Computed values

Ba1 La1 Mn1 O4 (space group I4mm, no. 107) by r2SCAN+U => ratio of bulk to shear moduli (K/G) 2.27, speed of sound (longitudinal) 5.37 km/s, vt 2.83 km/s, mean sound velocity vm 3.17 km/s, T_Debye 387 K, minimum lattice thermal conductivity 1.0 W/m-K
C4 Ta1 V5 (space group C2/m, no. 12) by r2SCAN => density of states at the Fermi level with spin-orbit coupling 0.51 per eV per atom, SOC-corrected cohesive energy 6.64 eV/atom